Computed values

HZO (HfZrO4) (space group Pc), Zn_i diffusion, an ordered alloy, path: the lowest for long-range travel along one line, charge +2 by PBEsol (remark: not checked against measurements) → migration energy barrier 1.55 eV
Si(ads) on the CuAl2-type Hf2Si(211) surface (Hf/Si termination), ideal bulk truncation, energetically most favorable termination by RPBE (remark: the same calculation in r2SCAN missed its lab check on pure metals' adatoms; this ideal face wouldn't be stable in equilibrium; the path runs obliquely to this direction) → migration energy along [-111] 1.66 eV, migration energy Em for motion across [-111] 1.66 eV
θ-tantalum nitride, zinc–vacancy pair moving on the tantalum sublattice, path: the lowest for long-range travel within one plane by RPBE (remark: not checked against measurements) → migration energy barrier 2.83 eV, migration volume (positive if pressure raises the barrier) 3.3 Å^3, slope of migration energy vs. tensile biaxial strain in the (001) plane -178 meV/%, lower limit over orientations of the slope of hopping barrier versus tensile strain, uniaxial loading along [100] -93 meV/%, maximum strain derivative of the migration barrier over orientations, uniaxial stress along [100] (tensile strain positive) -2 meV/%
diffusion of the pair of substitutional As and a vacancy on Si sites along the Σ7 (321)[-111] symmetric tilt grain boundary in diamond-cubic Si, charge 0 by HSE06 (remark: not checked against measurements) → migration energy along [-111] 2.81 eV, migration energy along [1-45] 2.81 eV, lowest activation energy for migration along the boundary minus that in the bulk 1.63 eV, migration barrier in the easiest direction minus the bulk's, plus the segregation energy -0.88 eV
hafnon (hafnium silicate), Na_i diffusion, path: the lowest for long-range travel along one line, charge +1 by HSE06 (remark: not checked against measurements) → migration energy barrier 0.16 eV, migration volume (positive if pressure raises the barrier) 0.6 Å^3, slope of migration energy vs. tensile biaxial strain in the (001) plane -26 meV/%, strain sensitivity of the diffusion (migration) barrier, ∂Em/∂ε, uniaxial stress along [100], tension positive -12 meV/%
tantalum (Ta) (space group Im-3m), Co_i diffusion by r2SCAN (remark: not checked against measurements; activation energies built on it missed their lab check) → migration barrier in all three dimensions 0.04 eV
ruthenium aluminide (RuAl) (space group Pm-3m), platinum diffusion by exchange with a vacancy, Al-site substitutional–vacancy pair, vacancy also on the Al site by PBEsol on r2SCAN geometries (remark: not checked against measurements; a lower, disordered structure isn't counted; a structure wasn't relaxed in its final electronic state; an upper bound; activation energies built on it missed their lab check) → migration barrier in all three dimensions 3.70 eV, E_saddle,max (solute hops) − E_min (solute–vacancy pair) 1.61 eV
Ta adatom on C40 TaSi2(11-20) (Si/Ta-terminated), ideal bulk truncation, energetically most favorable termination by RPBE (remark: the same calculation in r2SCAN missed its lab check on pure metals' adatoms; a lower path may exist; this ideal face wouldn't be stable in equilibrium) → migration energy along [001] 3.27 eV, activation energy Q for [001] diffusion, formation plus migration, at exact stoichiometry and 300 °C 4.29 eV, hopping barrier along [001] measured from the deepest metastable state on the hop path 2.58 eV, migration energy Em for motion across [001] 2.79 eV, sum of formation and migration energies for diffusion across [001], stoichiometric composition at 300 °C 3.81 eV, energy barrier for migration transverse to [001] from the lowest metastable minimum on the path 1.50 eV
3C-SiC (space group F-43m), O migration by the vacancy mechanism, path: the lowest for long-range travel, on C's site, paired with a vacancy of C, charge +2 by HSE06 (remark: not checked against measurements) → migration energy barrier 5.08 eV
the Ni vacancy on Ni-terminated δ-Ni2Si(100), ideal cut, lowest-energy termination by r2SCAN (remark: this method missed its lab check on pure metals' adatoms; a lower path may exist) → migration energy Em for motion across [010] 2.04 eV, sum of formation and migration energies for diffusion across [010], stoichiometric composition at 300 °C 2.20 eV
sinoite (disilicon dinitride oxide), Cl_i diffusion, path: the lowest for long-range travel along one line, charge -1 by HSE06 (remark: not checked against measurements) → migration energy barrier 0.57 eV, migration volume (positive if pressure raises the barrier) 1.8 Å^3, slope of migration energy vs. tensile biaxial strain in the (001) plane -106 meV/%, strain sensitivity of the diffusion (migration) barrier, ∂Em/∂ε, uniaxial stress along [100], tension positive -17 meV/%
ZrN (space group Fm-3m), Ag migration by the vacancy mechanism, on N's site, paired with a vacancy of N by HSE06 on r2SCAN geometries (remark: not checked against measurements; a hybrid on so coarse a k-mesh is unreliable in a metal; activation energies built on it missed their lab check) → migration barrier in all three dimensions 3.10 eV
surface Ni vacancy on Al/Ni-terminated NiAl(211) (CsCl structure), unreconstructed surface by r2SCAN (remark: this method missed its lab check on pure metals' adatoms) → migration energy along [01-1] 1.69 eV, activation energy Q for [01-1] diffusion, formation plus migration, at exact stoichiometry and 300 °C 1.91 eV
titanium aluminum nitride (TiAlN2) (space group I41/amd), Zn_i diffusion, chemically ordered alloy by r2SCAN (remark: not checked against measurements) → migration barrier in all three dimensions 0.71 eV, formation energy of the highest transition state for Zn migration, referenced to bulk Zn 10.43 eV
ruthenium silicide (Ru2Si) (space group Pnma), v_Ru by RPBE (remark: the same calculation in r2SCAN missed its lab check on diffusion in compounds) → energy barrier for migration in the a direction, Em 1.66 eV, Qa (E_f + Em), stoichiometric crystal at 300 °C 3.04 eV, activation energy for migration along [010] 1.40 eV, b-axis diffusion activation energy, E_f + Em, stoichiometric crystal at 300 °C 2.78 eV, migration barrier along c 1.66 eV, activation energy for diffusion along c (formation + migration), stoichiometric crystal at 300 °C 3.04 eV
titanium disilicide (TiSi2) (space group Fddd), Mg_i diffusion, lattice parameters a < b < c by RPBE on r2SCAN geometries (remark: not checked against measurements; a lower, disordered structure isn't counted) → migration energy along [101] 0.50 eV, migration barrier in all three dimensions 0.92 eV, formation energy of the highest transition state for Mg migration, referenced to bulk Mg 4.19 eV, relative energy of the true interstitial configuration, referenced to the most stable configuration with the atom on a host site 0.44 eV, interstitial migration energy Em along a path that never takes a substitutional site 0.86 eV
o-hafnium oxide (space group Pca21), sulfur–vacancy pair moving on the oxygen sublattice, path: the lowest for long-range travel along one line, charge +2 by PBEsol (remark: not checked against measurements) → migration energy barrier 1.59 eV
diffusion of the Co self-interstitial along the coincidence interface of Si-terminated CoSi2(111) with β-Si3N4(0001), 4:1 surface unit cells, twist angle 0°, in-plane strain in Si3N4 of -1.2% and -1.2% by r2SCAN (remark: this method missed its lab check; an idealized interface; not relaxed in its magnetic state) → migration energy along [-101] 2.50 eV, migration energy along [1-21] 2.50 eV, lowest activation energy for migration along the boundary minus that in the bulk -0.20 eV, migration barrier in the easiest direction minus the bulk's, plus the segregation energy -0.01 eV
lutetium monosilicide (LuSi) (space group Cmcm), Lu_i by RPBE (remark: the same calculation in r2SCAN missed its lab check on diffusion in compounds; its lowest form is Lu on Si's site plus Si interstitial) → energy barrier for migration in the a direction, Em 1.22 eV, Qa (E_f + Em), stoichiometric crystal at 300 °C 7.37 eV, migration energy along a, referenced to the lowest-energy metastable state on the migration path 0.66 eV, activation energy for migration along [010] 1.86 eV, b-axis diffusion activation energy, E_f + Em, stoichiometric crystal at 300 °C 8.01 eV, diffusion barrier along [010] with the lowest metastable state along the pathway as the energy zero 1.30 eV
α-quartz SiO2 (space group P3221), Cu migration by the interstitial mechanism, path: the lowest for long-range travel along one line, charge +1 by r2SCAN (remark: not checked against measurements) → migration energy barrier 0.05 eV, migration volume (positive if pressure raises the barrier) 1.0 Å^3, slope of migration energy vs. tensile biaxial strain in the (001) plane -6 meV/%, lower limit over orientations of the slope of hopping barrier versus tensile strain, uniaxial loading along [100] -22 meV/%, maximum strain derivative of the migration barrier over orientations, uniaxial stress along [100] (tensile strain positive) 8 meV/%
anatase titanium dioxide (space group I41/amd), carbon–vacancy pair moving on the oxygen sublattice, path: the lowest for long-range travel along one line, charge 0 by r2SCAN (remark: not checked against measurements) → migration energy barrier 2.04 eV
zirconium diboride (ZrB2) (space group P6/mmm), cobalt diffusion by exchange with a vacancy, Zr-site substitutional–vacancy pair, vacancy also on the Zr site by optB86b-vdW on r2SCAN geometries (remark: not checked against measurements; an upper bound; a lower path may be missing; activation energies built on it missed their lab check) → barrier to migration parallel to the (001) plane 4.30 eV, E_saddle,max (solute hops) − E_min (solute–vacancy pair) 1.47 eV
diffusion of the Al self-interstitial along the coincidence interface of NiAl(110) with Si-terminated 3C-SiC(111), 10:14 surface unit cells, twist angle 10.9°, in-plane strain in SiC of 1.4% and -0.6% by r2SCAN (remark: this method missed its lab check; an idealized interface; the defect's lowest form includes an antisite, and might come apart; a path might leave an antisite behind) → migration energy along [1-10] 1.42 eV
diamond-cubic Ge (space group Fd-3m), As migration by the interstitial mechanism, path: the lowest for long-range travel, charge 0 by r2SCAN → migration energy barrier 0.08 eV
hexagonal gallium nitride, Ta_i diffusion, path: the lowest for long-range travel within one plane, charge +2 by PBEsol (remark: not checked against measurements) → migration energy barrier 1.04 eV
the Ti adatom on Al/Ti-terminated L10 TiAl(110), ideal cut by RPBE (remark: the same calculation in r2SCAN missed its lab check on pure metals' adatoms; its lowest form is Ti on Al's site plus Al adatom; uses lower magnetic states in which it wasn't relaxed) → migration energy along [1-10] 1.01 eV, activation energy Q for [1-10] diffusion, formation plus migration, at exact stoichiometry and 300 °C 2.50 eV, hopping barrier along [1-10] measured from the deepest metastable state on the hop path 1.00 eV, migration energy Em for motion across [1-10] 1.01 eV, sum of formation and migration energies for diffusion across [1-10], stoichiometric composition at 300 °C 2.50 eV, energy barrier for migration transverse to [1-10] from the lowest metastable minimum on the path 1.00 eV
intermetallic Al3Y (space group P63/mmc), v_Y by RPBE (remark: the same calculation in r2SCAN missed its lab check on diffusion in compounds; a lower path may exist) → in-plane migration energy Em (⊥ c) 3.27 eV, activation energy for diffusion in the basal plane (formation + migration), stoichiometric crystal at 300 °C 4.88 eV, activation energy for basal migration, measured from the lowest-lying metastable configuration on the path 2.13 eV, migration barrier along c 3.27 eV, activation energy for diffusion along c (formation + migration), stoichiometric crystal at 300 °C 4.88 eV, c-direction migration barrier Em (reference: lowest metastable intermediate on the path) 2.13 eV
Si vacancy on Mo/Si-terminated A15 Mo3Si(100), ideal bulk truncation, energetically most favorable termination by r2SCAN (remark: this method missed its lab check on pure metals' adatoms; a lower path may exist) → diffusion barrier along the faster of two orthogonal surface directions 2.65 eV, activation energy of diffusion, formation plus migration (along the faster of two perpendicular surface axes, stoichiometric crystal at 300 °C) 5.62 eV, activation energy for migration along the slower of two orthogonal surface axes 4.04 eV, activation energy of diffusion, formation plus migration (along the slower of two perpendicular surface axes, stoichiometric crystal at 300 °C) 7.00 eV
fcc rhodium, copper–vacancy pair moving on the rhodium sublattice, path: the lowest for long-range travel by PBEsol → migration energy barrier 1.75 eV
Zr2Si (space group I4/mcm), Zr-Si divacancy by PBEsol (remark: the same calculation in r2SCAN missed its lab check on diffusion in compounds; its lowest form is 2 × Si vacancy plus Si on Zr's site; a lower path may exist) → in-plane migration energy Em (⊥ c) 1.59 eV, activation energy for diffusion in the basal plane (formation + migration), stoichiometric crystal at 300 °C 7.14 eV, activation energy for basal migration, measured from the lowest-lying metastable configuration on the path 1.36 eV
β-gallium oxide (space group C2/m), Ar_i diffusion, path: the lowest for long-range travel along one line, charge 0 by PBEsol (remark: not checked against measurements) → migration energy barrier 0.29 eV, migration volume (positive if pressure raises the barrier) 0.2 Å^3, slope of migration energy vs. tensile biaxial strain in the (001) plane -3 meV/%, strain sensitivity of the diffusion (migration) barrier, ∂Em/∂ε, uniaxial stress along [100], tension positive 8 meV/%
body-centered cubic molybdenum, H_i diffusion, path: the lowest for long-range travel by RPBE → migration energy barrier 0.16 eV